Calculated properties

compound, symmetry, method, result
Cu6GaAl, No. 25, r2SCAN meta-GGA, elastic constant C11 272 GPa; elastic constant C12 88.3 GPa; elastic constant C13 99.4 GPa; elastic constant C22 215 GPa; elastic constant C23 145 GPa; elastic constant C33 205 GPa
AcSb5O12, No. 166, r2SCAN meta-GGA, theoretical minimum direct band gap with spin-orbit coupling 3.99 eV
TiTa2V2B6, No. 65, r2SCAN meta-GGA, mean imaginary part of the interband dielectric function from 800 to 2500 nm 44
rubidium metaphosphate, No. 14, r2SCAN meta-GGA, shear modulus 13.6 GPa; tensile modulus 35.0 GPa; Poisson coefficient 0.29; crystal density 3.05 g/cm^3; K 26.2 GPa; universal elastic anisotropy (AU) 1.9